Calculated properties

Nb2Li7O9 in No. 2 by DFT-r2SCAN -> bulk modulus 96 GPa
(102)-oriented In3Li surface in No. 62 by DFT-r2SCAN -> work function 3.90 eV
Fe5AsN4 in P-3m1 by r2SCAN+rVV10 -> largest atomic moment 2.99 μB, magnetisation 0.00 T, size of the spin polarisation at Fermi level 0.00 %, lead of parallel spins over the best other order -151 meV per magnetic atom
AlNiFeTi in No. 216, double counting: fixed, bands: r2scan, kelvin: 600 by r2SCAN+DMFT at 600 K with a fixed double counting, paramagnetic -> paramagnet's gap by DMFT 0.0 eV, mass enhancement by DMFT 1.50, electronic heat capacity coefficient γ by DMFT, per formula unit 12.5 mJ/(mol K²), paramagnet's largest lasting local moment along one axis by DMFT 0.40 μB, largest instantaneous local moment along one axis by DMFT 1.64 μB
MnSiO3 in No. 148, transition: Néel by HSE06 fit to orders, Monte Carlo -> Néel temperature by the fit to orders in HSE06 157 K; vs experiment: MnSiO3 (rhodonite, P-1): Néel temperature = 7 K
SnFe2CdAg4O8 in No. 12 by DFT-r2SCAN -> volume 13.6 Å³/atom
Ga3P4 in C2 by r2SCAN+rVV10 -> formation energy -0.38 eV/atom
NbCu2O4F in No. 14 by r2SCAN+U+rVV10 -> computed least direct gap 1.84 eV
Co4SbTe3 in No. 194, non-spin-polarized by DFT-r2SCAN -> volume 17.0 Å³/atom
(111)-oriented Ti2Si surface in No. 140 by DFT-r2SCAN -> work function 3.92 eV
B2SF4 in C2 by r2SCAN+rVV10 -> formation energy -2.37 eV/atom
Pt4Y3Ge4 in No. 71 by DFT-r2SCAN -> computed band gap 0.00 eV
Co9NaSi4 in No. 140 by DFT-r2SCAN -> net magnetic moment 0.65 μB/atom
CaBeC2O6 in No. 20 by DFT-r2SCAN -> volume 13.2 Å³/atom
(10-12)-oriented Mn3TiZrSi surface in No. 186 by DFT-r2SCAN -> surface energy 2.09 J/m2
Au2Mn2Te in No. 129 by r2SCAN+rVV10 -> largest atomic moment 4.21 μB, magnetisation 0.00 T, size of the spin polarisation at Fermi level 0.00 %, lead of parallel spins over the best other order -168 meV per magnetic atom